tetragonal VO2 (100) [I4/m, tetragonal], 10.0 Å thin film by SOGGA → N(E) within ~0.2 eV of E_F 0.421 states/eV per atom, spin polarization ratio near the Fermi energy 98.81 %, largest local magnetic moment (spin contribution) 1.208 Bohr magnetons
tetragonal Sc4FeGa3 [P4/mmm, tetragonal] by r2SCAN → N(E) within ~0.2 eV of E_F 0.317 states/eV per atom
tetragonal CoNbGe2 (101) [P4/nmm, tetragonal], 13.5 Å thin film by BEEF-vdW → N(E) within ~0.2 eV of E_F 0.607 states/eV per atom
orthorhombic Ir5RhAl6 (010) [Cmmm, orthorhombic], 19.0 Å thin film by MS0 → N(E) within ~0.2 eV of E_F 0.253 states/eV per atom
rhombohedral Ir (11-20) [R-3m, rhombohedral], 10.8 Å thin film by vdW-DF-C09 → N(E) within ~0.2 eV of E_F 1.201 states/eV per atom
AuCuIn, (001) film, about 14 Å thick (on the ordered crystal's own axes) by PBEsol+D3(BJ) → N(E) within ~0.2 eV of E_F 0.319 states/eV per atom
monoclinic Pd3AgZn [C2/m, monoclinic] by HSE06 → N(E) within ~0.2 eV of E_F 0.253 states/eV per atom
hexagonal Ti2Co3Si (10-10) [P63/mmc, hexagonal], 12.4 Å thin film by r²SCAN+rVV10 → N(E) within ~0.2 eV of E_F 0.960 states/eV per atom
tetragonal YNi2Zn4 (001) [P42/mnm, tetragonal], 6.0 Å thin film by r2SCAN → N(E) within ~0.2 eV of E_F 0.468 states/eV per atom
Ni2Ga2Al, slab cut parallel to the (11-20) plane, thickness t ≈ 8 Å (ordered-cell indices) by r2SCAN → N(E) within ~0.2 eV of E_F 0.397 states/eV per atom
Zr8Sn [I4/mmm], (110) surface, 6.8 Å film by r2SCAN → N(E) within ~0.2 eV of E_F 1.848 states/eV per atom
PtAg3 [C2/m] by r²SCAN+SOC → N(E) within ~0.2 eV of E_F 0.349 states/eV per atom, ⟨v_F⟩ 7.918 10⁵ m/s
tetragonal SrRuIrGa2 (100) [I-4m2, tetragonal], 6.4 Å thin film by r2SCAN → N(E) within ~0.2 eV of E_F 0.706 states/eV per atom
triclinic ScPd4Au5 (001) [P-1, triclinic], 6.1 Å thin film by r²SCAN+SOC → N(E) within ~0.2 eV of E_F 0.315 states/eV per atom
orthorhombic MnFe3Co (100) [Cmmm, orthorhombic], 7.9 Å thin film by HISS (remark: doubtful: the cells may be in different spin or electronic states, so their differences needn't come from the stated change) → N(E) within ~0.2 eV of E_F 0.143 states/eV per atom, spin polarization ratio near the Fermi energy 47.93 %
tetragonal SrMgGaGe2 [I-4m2, tetragonal] by HSE06 → N(E) within ~0.2 eV of E_F 0.276 states/eV per atom
tetragonal Zr2Ni2Sb (100) [P4/mbm, tetragonal], 10.2 Å thin film by AM05 → N(E) within ~0.2 eV of E_F 0.660 states/eV per atom
BaIr2As2 [I4/mmm], (101) surface, 15.4 Å film by r2SCAN → N(E) within ~0.2 eV of E_F 0.369 states/eV per atom
cubic NbCr [Pm-3m, cubic] by LDA → N(E) within ~0.2 eV of E_F 0.833 states/eV per atom, ⟨v_F⟩ 5.658 10⁵ m/s
hexagonal Ca2LaGa6 (10-10) [P6/mmm, hexagonal], 6.4 Å thin film by r2SCAN → N(E) within ~0.2 eV of E_F 0.920 states/eV per atom
orthorhombic EuCoO3 (100) [Pnma, orthorhombic], 10.6 Å thin film by PBEsol (remark: doubtful) → N(E) within ~0.2 eV of E_F 1.266 states/eV per atom, spin polarization ratio near the Fermi energy 88.51 %, largest local magnetic moment (spin contribution) 6.224 Bohr magnetons
tetragonal CaAg2Ge2 (100) [I4/mmm, tetragonal], 4.3 Å thin film by TM (remark: doubtful) → N(E) within ~0.2 eV of E_F 0.612 states/eV per atom
LuCd, slab cut parallel to the (110) plane, ~13 Å thick by HSE06 → N(E) within ~0.2 eV of E_F 0.568 states/eV per atom
orthorhombic Ru3GaAl2 (010) [Cmmm, orthorhombic], 6.3 Å thin film by r²SCAN+SOC → N(E) within ~0.2 eV of E_F 0.865 states/eV per atom
tetragonal Ta2W3 (101) [P4/mmm, tetragonal], 12.5 Å thin film by HSE12 → N(E) within ~0.2 eV of E_F 0.529 states/eV per atom
PdSn [P63/mmc], (10-10) surface, 3.5 Å film by HSE06 → N(E) within ~0.2 eV of E_F 0.501 states/eV per atom
hexagonal LuCuIn (10-10) [P-62m, hexagonal], 12.6 Å thin film by AM05 (remark: doubtful) → N(E) within ~0.2 eV of E_F 0.590 states/eV per atom
Y2Ir3Ga [P63/mmc], (10-10) surface, 4.7 Å film by HSE06 → N(E) within ~0.2 eV of E_F 0.608 states/eV per atom
monoclinic Y2IrSi2 (010) [C2/m, monoclinic], 6.3 Å thin film by HSE06 → N(E) within ~0.2 eV of E_F 0.550 states/eV per atom
cubic ordered Mg0.5Zn0.5Sc (110) [Fm-3m, cubic], 7.3 Å thin film by r2SCAN → N(E) within ~0.2 eV of E_F 1.198 states/eV per atom
ZrPtGa2 [Pnma], (001) surface, 14.8 Å film by HSE06 → N(E) within ~0.2 eV of E_F 0.365 states/eV per atom
Zr2Ga [P63/mmc], (10-10) surface, 12.5 Å film by LDA → N(E) within ~0.2 eV of E_F 1.214 states/eV per atom